Calculated properties

Q: What does r²SCAN+rVV10 give for the etch step *Al + *OH + HBr(g) → *Al-Br + H2O(g) (HBr turning OH into H2O) on AlN(10-10), with one OH on each top Al and one H on each top N (0.93 nm² cell) (remark: the saddle covers only a later part of the step; the surface is metastable, as it has a lower form)?
A: The Al-Br distance at the transition state (a bond that the reaction forms) is 2.53 Å, the O-H distance at the transition state (a bond that the reaction forms) is 0.97 Å, the scissile Br–H bond length in the transition structure is 2.31 angstrom and the scissile O–Al bond length in the transition structure is 2.58 angstrom.

Task: estimate the rev-vdW-DF2 + harmonic transition-state theory result for near-surface H diffusion into the Si-terminated NiSi2(111) slab (the most weakly bound atom of an adsorbed layer of 9.8 H atoms/nm² (5 per cell), with the others left on the surface, from its most stable site up to 2.58 Å deep to that 2.58 to 5.16 Å deep, no tunneling) (remark: not checked against measurements).
Answer: common logarithm of the first-order rate constant (s⁻¹) at 200 °C 8.0, common logarithm of the first-order rate constant (s⁻¹) at 300 °C 8.9 and common logarithm of the first-order rate constant (s⁻¹) at 400 °C 9.5

Task: estimate the DFT (r2SCAN) result for an O atom (neighbours Ga at 1.90 Å (which has 5 O), Zn at 2.09 Å (5 O), In at 2.10 Å (5 O), Zn at 2.12 Å (4 O); 3.79 Å from the defect) at interstitial H (charge -1; as H on metal; nearest metals Zn at 1.6 Å, Zn at 1.9 Å, Zn at 2.8 Å, Zn at 3.0 Å and In at 3.1 Å) in amorphous InGaZnO_x (In/Ga/Zn molar ratio 2/1/3) (remark: not checked against measurements; a learned potential made the glass; the structure isn't a minimum in HSE06; usually not the lowest form at this charge; without the cell's charged background, about 0.2 eV higher per unit of positive charge; with the core hole its sign may differ).
Answer: O 1s BE shift (initial state only) vs. mean O BE of the defect-free film -0.09 eV and ΔEB(O 1s, initial state) with respect to the same site in the defect-free cell -0.39 eV

Task: estimate the LAK + defect scattering theory result for Sn on Al's site in NiAl [Pm-3m] (remark: not checked against measurements).
Answer: specific residual resistivity (dilute limit) 0.676 μΩ cm per at.%

Task: estimate the r²SCAN+rVV10 result for butanethiol adsorbed on amorphous SiO2 with 4.1 OH/nm² (1.45 nm² surface unit cell) (remark: one patch of a glass that a learned potential made; the slab has a lower form).
Answer: shortest S–H distance between the molecule and the surface (S in the molecule, H in the surface) 2.17 angstrom and net Bader charge of the adsorbed molecule 0.09 e

Task: estimate the B3LYP-D4/C-PCM with 12 explicit outer waters result for Zn(CHO2)(H2O)5⁺ (aq) (octahedral, singlet, ligand bound by 1 carboxyl O; ligand, in any protonation state: formate).
Answer: average bond distance between Zn and the carboxyl O of the ligand 2.118 angstrom, mean Zn–O(aqua) distance 2.141 angstrom, number of solute–outer water hydrogen bonds with the solute as donor 9 and number of hydrogen bonds accepted from outer-sphere water molecules 4

Task: estimate the r²SCAN-D4//ωB97X-D3(BJ) result for dissociative ionization of gaseous AsH2Cl into AsHCl + H⁺ + 2 e⁻ by electron impact (remark: not checked against measurements).
Answer: thermodynamic threshold energy at 0 K 16.46 eV

Q: What does transition-state theory on rev-vdW-DF2//r²SCAN+rVV10 give for the reaction [C4H9S]* + Hf(MeCp)2Me(OMe) → Me* + [C4H9S]Hf(MeCp)2(OMe)* (Hf(MeCp)2Me(OMe) = methoxo(methyl)bis(methylcyclopentadienyl)hafnium) at a full inhibitor layer of butanethiol (bound by BuSH → C4H9S* + ½ H2; 6.1 per nm²) on bare Cu(111) (1.48 nm² cell, gas at 10 Pa) (remark: not checked against measurements; a higher saddle may lie on the way; a product has no bond to the surface, and might desorb; a surface atom is drawn up, over an unknown barrier; an inhibitor lifts off the surface, over an unknown barrier; from a constrained structure, not a true saddle; includes a rearrangement of the surface; the product can fall back, so it assumes a further step that takes 1 s; the top may be a constrained point on the way into the layer; with estimated vibrations)?
A: The log10 of the net rate per site in s⁻¹ at 150 °C, ignoring competing reactions is -27.4, the log10 of the net rate per site in s⁻¹ at 250 °C, ignoring competing reactions is -25.1 and the log10 of the net rate per site in s⁻¹ at 350 °C, ignoring competing reactions is -23.5.